Q: What does a collision-limit estimate on ωB97M-V//PBE0-D3(BJ) give for the gas-phase reaction SnH3(NHtBu) → SnH3 + NHtBu (remark: not checked against measurements)?
A: The upper-bound log10 k(p→∞) at 200 °C, with k in s⁻¹ is -12.4, the upper-bound log10 k(p→∞) at 300 °C, with k in s⁻¹ is -7.0 and the upper-bound log10 k(p→∞) at 400 °C, with k in s⁻¹ is -3.2.

Q: What does a collision-limit estimate on r²SCAN-D4//PBE0-D3(BJ) give for the gas-phase reaction GaCl2(NEt2) → GaCl(NEt2) + Cl (remark: not checked against measurements)?
A: The upper-bound log10 k(p→∞) at 200 °C, with k in s⁻¹ is -28.4, the upper-bound log10 k(p→∞) at 300 °C, with k in s⁻¹ is -20.4 and the upper-bound log10 k(p→∞) at 400 °C, with k in s⁻¹ is -14.8.

Task: estimate the a collision-limit estimate on r²SCAN-D4//PBE0-D3(BJ) result for the gas-phase reaction TaEtF4 → TaF4 + Et (remark: not checked against measurements).
Answer: upper-bound log10 k(p→∞) at 200 °C, with k in s⁻¹ -9.1, upper-bound log10 k(p→∞) at 300 °C, with k in s⁻¹ -4.1 and upper-bound log10 k(p→∞) at 400 °C, with k in s⁻¹ -0.7

Q: What does a collision-limit estimate on PBE0-D3(BJ) give for the gas-phase reaction TaF4Cl → TaF3Cl + F (remark: not checked against measurements)?
A: The upper-bound log10 k(p→∞) at 200 °C, with k in s⁻¹ is -43.3, the upper-bound log10 k(p→∞) at 300 °C, with k in s⁻¹ is -32.6 and the upper-bound log10 k(p→∞) at 400 °C, with k in s⁻¹ is -25.1.

Task: estimate the a collision-limit estimate on ωB97M-V//PBE0-D3(BJ) result for the gas-phase reaction CuCl(vtms) → CuCl + SiMe3(vinyl) (vtms: vinyltrimethylsilane) (remark: not checked against measurements; unsure, as CCSD(T) disagrees).
Answer: upper-bound log10 k(p→∞) at 200 °C, with k in s⁻¹ -0.3, upper-bound log10 k(p→∞) at 300 °C, with k in s⁻¹ 2.9 and upper-bound log10 k(p→∞) at 400 °C, with k in s⁻¹ 5.1

Task: estimate the a collision-limit estimate on ωB97M(2)//PBE0-D3(BJ) result for the gas-phase reaction Mg(NiPr2)2 → Mg(NiPr2) + NiPr2 (remark: not checked against measurements).
Answer: upper-bound log10 k(p→∞) at 200 °C, with k in s⁻¹ -13.0, upper-bound log10 k(p→∞) at 300 °C, with k in s⁻¹ -7.1 and upper-bound log10 k(p→∞) at 400 °C, with k in s⁻¹ -3.0

Q: What does a collision-limit estimate on ωB97M-V//PBE0-D3(BJ) give for the gas-phase reaction Zn(acac)2(NH2Me) → Zn(acac)2 + MeNH2 (acac: acetylacetonato) (remark: not checked against measurements)?
A: The upper-bound log10 k(p→∞) at 200 °C, with k in s⁻¹ is 12.0 and the upper-bound log10 k(p→∞) at 300 °C, with k in s⁻¹ is 13.0.

Task: estimate the a collision-limit estimate on ωB97M-V//PBE0-D3(BJ) result for the gas-phase reaction [ZnMe(OiPr)]2 → 2 ZnMe(OiPr) (remark: not checked against measurements).
Answer: upper-bound log10 k(p→∞) at 200 °C, with k in s⁻¹ 2.0, upper-bound log10 k(p→∞) at 300 °C, with k in s⁻¹ 5.1 and upper-bound log10 k(p→∞) at 400 °C, with k in s⁻¹ 7.2

Task: estimate the a collision-limit estimate on PBE0-D3(BJ) result for the gas-phase reaction Hf(NHEt)(NMe2)3 → Hf(NMe2)3 + NHEt (remark: not checked against measurements).
Answer: upper-bound log10 k(p→∞) at 200 °C, with k in s⁻¹ -24.8, upper-bound log10 k(p→∞) at 300 °C, with k in s⁻¹ -17.1 and upper-bound log10 k(p→∞) at 400 °C, with k in s⁻¹ -11.6

Q: What does a collision-limit estimate on CCSD(T)//PBE0-D3(BJ) give for the gas-phase reaction Ga(C5Me5) → Ga + C5Me5 (remark: not checked against measurements)?
A: The upper-bound log10 k(p→∞) at 200 °C, with k in s⁻¹ is -18.7, the upper-bound log10 k(p→∞) at 300 °C, with k in s⁻¹ is -12.3 and the upper-bound log10 k(p→∞) at 400 °C, with k in s⁻¹ is -7.8.

Task: estimate the a collision-limit estimate on PBE0-D3(BJ) result for the gas-phase reaction AlH2(vinyl) → AlH2 + vinyl (remark: not checked against measurements).
Answer: upper-bound log10 k(p→∞) at 200 °C, with k in s⁻¹ -22.0, upper-bound log10 k(p→∞) at 300 °C, with k in s⁻¹ -15.0 and upper-bound log10 k(p→∞) at 400 °C, with k in s⁻¹ -10.1

Q: What does a collision-limit estimate on ωB97M-V//PBE0-D3(BJ) give for the gas-phase reaction Si(tBu)F3 → SiF3 + tBu (remark: not checked against measurements)?
A: The upper-bound log10 k(p→∞) at 200 °C, with k in s⁻¹ is -22.5, the upper-bound log10 k(p→∞) at 300 °C, with k in s⁻¹ is -15.1 and the upper-bound log10 k(p→∞) at 400 °C, with k in s⁻¹ is -9.8.

Q: What does a collision-limit estimate on CCSD(T)//PBE0-D3(BJ) give for the gas-phase reaction TaMe2 → TaMe + Me (remark: not checked against measurements; a ground state's spin is unsure)?
A: The upper-bound log10 k(p→∞) at 200 °C, with k in s⁻¹ is -15.3, the upper-bound log10 k(p→∞) at 300 °C, with k in s⁻¹ is -9.7 and the upper-bound log10 k(p→∞) at 400 °C, with k in s⁻¹ is -5.8.

Q: What does a collision-limit estimate on ωB97M(2)//PBE0-D3(BJ) give for the gas-phase reaction CoCp(CO)(py) → CoCp(CO) + pyridine (py: pyridine) (remark: not checked against measurements; a ground state's spin is unsure)?
A: The upper-bound log10 k(p→∞) at 200 °C, with k in s⁻¹ is 10.7, the upper-bound log10 k(p→∞) at 300 °C, with k in s⁻¹ is 11.9 and the upper-bound log10 k(p→∞) at 400 °C, with k in s⁻¹ is 12.8.

Q: What does a collision-limit estimate on PBE0-D3(BJ) give for the gas-phase reaction ScCp2(SH) → ScCp2 + SH (remark: not checked against measurements)?
A: The upper-bound log10 k(p→∞) at 200 °C, with k in s⁻¹ is -22.6, the upper-bound log10 k(p→∞) at 300 °C, with k in s⁻¹ is -15.6 and the upper-bound log10 k(p→∞) at 400 °C, with k in s⁻¹ is -10.6.

Q: What does a collision-limit estimate on ωB97M-V//PBE0-D3(BJ) give for the gas-phase reaction HfCp2(OiPr)2 → HfCp2(OiPr) + OiPr (remark: not checked against measurements)?
A: The upper-bound log10 k(p→∞) at 200 °C, with k in s⁻¹ is -26.8, the upper-bound log10 k(p→∞) at 300 °C, with k in s⁻¹ is -18.5 and the upper-bound log10 k(p→∞) at 400 °C, with k in s⁻¹ is -12.7.

Task: estimate the a collision-limit estimate on PBE0-D3(BJ) result for the gas-phase reaction ReO3(OtBu) → ReO3 + OtBu (remark: not checked against measurements).
Answer: upper-bound log10 k(p→∞) at 200 °C, with k in s⁻¹ -26.0, upper-bound log10 k(p→∞) at 300 °C, with k in s⁻¹ -18.0 and upper-bound log10 k(p→∞) at 400 °C, with k in s⁻¹ -12.5

Task: estimate the a collision-limit estimate on ωB97M(2)//PBE0-D3(BJ) result for the gas-phase reaction As(NH2)3 → As(NH2)2 + NH2 (remark: not checked against measurements).
Answer: upper-bound log10 k(p→∞) at 200 °C, with k in s⁻¹ -14.6, upper-bound log10 k(p→∞) at 300 °C, with k in s⁻¹ -8.8 and upper-bound log10 k(p→∞) at 400 °C, with k in s⁻¹ -4.8

Q: What does a collision-limit estimate on PBE0-D3(BJ) give for the gas-phase reaction GaMe2(CF3) → GaMe2 + CF3 (remark: not checked against measurements)?
A: The upper-bound log10 k(p→∞) at 200 °C, with k in s⁻¹ is -15.4, the upper-bound log10 k(p→∞) at 300 °C, with k in s⁻¹ is -9.6 and the upper-bound log10 k(p→∞) at 400 °C, with k in s⁻¹ is -5.5.

Task: estimate the a collision-limit estimate on PBE0-D3(BJ) result for the gas-phase reaction SiMe2(NMe2)2 → SiMe2(NMe2) + NMe2 (remark: not checked against measurements).
Answer: upper-bound log10 k(p→∞) at 200 °C, with k in s⁻¹ -21.3, upper-bound log10 k(p→∞) at 300 °C, with k in s⁻¹ -14.1 and upper-bound log10 k(p→∞) at 400 °C, with k in s⁻¹ -9.0

Task: estimate the a collision-limit estimate on PBE0-D3(BJ) result for the gas-phase reaction Hf(NCO)(NMe2)3 → Hf(NMe2)3 + NCO (remark: not checked against measurements).
Answer: upper-bound log10 k(p→∞) at 200 °C, with k in s⁻¹ -40.9, upper-bound log10 k(p→∞) at 300 °C, with k in s⁻¹ -30.5 and upper-bound log10 k(p→∞) at 400 °C, with k in s⁻¹ -23.1

Task: estimate the a collision-limit estimate on CCSD(T)//PBE0-D3(BJ) result for the gas-phase reaction SiMeCl3 → SiCl3 + Me (remark: not checked against measurements).
Answer: upper-bound log10 k(p→∞) at 200 °C, with k in s⁻¹ -24.7, upper-bound log10 k(p→∞) at 300 °C, with k in s⁻¹ -17.1 and upper-bound log10 k(p→∞) at 400 °C, with k in s⁻¹ -11.9

Q: What does a collision-limit estimate on ωB97M(2)//PBE0-D3(BJ) give for the gas-phase reaction InMe2Cl → InMe2 + Cl (remark: not checked against measurements)?
A: The upper-bound log10 k(p→∞) at 200 °C, with k in s⁻¹ is -29.7, the upper-bound log10 k(p→∞) at 300 °C, with k in s⁻¹ is -21.5 and the upper-bound log10 k(p→∞) at 400 °C, with k in s⁻¹ is -15.8.

Q: What does a collision-limit estimate on ωB97M(2)//PBE0-D3(BJ) give for the gas-phase reaction SnF4 → SnF3 + F (remark: not checked against measurements)?
A: The upper-bound log10 k(p→∞) at 200 °C, with k in s⁻¹ is -31.4, the upper-bound log10 k(p→∞) at 300 °C, with k in s⁻¹ is -22.9 and the upper-bound log10 k(p→∞) at 400 °C, with k in s⁻¹ is -16.8.

Q: What does a collision-limit estimate on PBE0-D3(BJ) give for the gas-phase reaction GeMe2(NMe2)2 → GeMe2(NMe2) + NMe2 (remark: not checked against measurements)?
A: The upper-bound log10 k(p→∞) at 200 °C, with k in s⁻¹ is -11.7, the upper-bound log10 k(p→∞) at 300 °C, with k in s⁻¹ is -6.1 and the upper-bound log10 k(p→∞) at 400 °C, with k in s⁻¹ is -2.2.

Q: What does a collision-limit estimate on ωB97M-V//PBE0-D3(BJ) give for the gas-phase reaction [TaBr5]2 → 2 TaBr5 (remark: not checked against measurements; at the collision or kT/h limit)?
A: The upper-bound log10 k(p→∞) at 300 °C, with k in s⁻¹ is 13.1.

Task: estimate the a collision-limit estimate on ωB97M-V//PBE0-D3(BJ) result for the gas-phase reaction W(NtBu)2Me2 → W(NtBu)2Me + Me (remark: not checked against measurements).
Answer: upper-bound log10 k(p→∞) at 200 °C, with k in s⁻¹ -17.5, upper-bound log10 k(p→∞) at 300 °C, with k in s⁻¹ -11.2 and upper-bound log10 k(p→∞) at 400 °C, with k in s⁻¹ -6.8

Task: estimate the a collision-limit estimate on r²SCAN-D4//PBE0-D3(BJ) result for the gas-phase reaction BMe2Cl → BMe2 + Cl (remark: not checked against measurements).
Answer: upper-bound log10 k(p→∞) at 200 °C, with k in s⁻¹ -38.7, upper-bound log10 k(p→∞) at 300 °C, with k in s⁻¹ -28.9 and upper-bound log10 k(p→∞) at 400 °C, with k in s⁻¹ -22.0

Q: What does a collision-limit estimate on CCSD(T)//PBE0-D3(BJ) give for the gas-phase reaction YI3 → YI2 + I (remark: not checked against measurements)?
A: The upper-bound log10 k(p→∞) at 200 °C, with k in s⁻¹ is -24.4, the upper-bound log10 k(p→∞) at 300 °C, with k in s⁻¹ is -17.2 and the upper-bound log10 k(p→∞) at 400 °C, with k in s⁻¹ is -12.1.

Task: estimate the a collision-limit estimate on ωB97M(2)//PBE0-D3(BJ) result for the gas-phase reaction W(OH)6 → W(OH)5 + OH (remark: not checked against measurements).
Answer: upper-bound log10 k(p→∞) at 200 °C, with k in s⁻¹ -17.1, upper-bound log10 k(p→∞) at 300 °C, with k in s⁻¹ -10.9 and upper-bound log10 k(p→∞) at 400 °C, with k in s⁻¹ -6.6

Task: estimate the a collision-limit estimate on CCSD(T)//PBE0-D3(BJ) result for the gas-phase reaction ZrF4(NCMe) → ZrF4 + MeCN (NCMe: acetonitrile) (remark: not checked against measurements).
Answer: upper-bound log10 k(p→∞) at 200 °C, with k in s⁻¹ 8.6, upper-bound log10 k(p→∞) at 300 °C, with k in s⁻¹ 10.0 and upper-bound log10 k(p→∞) at 400 °C, with k in s⁻¹ 11.0

Task: estimate the a collision-limit estimate on PBE0-D3(BJ) result for the gas-phase reaction MoCl5(SMe) → MoCl5 + SMe (remark: not checked against measurements).
Answer: upper-bound log10 k(p→∞) at 200 °C, with k in s⁻¹ 9.3, upper-bound log10 k(p→∞) at 300 °C, with k in s⁻¹ 10.8 and upper-bound log10 k(p→∞) at 400 °C, with k in s⁻¹ 11.9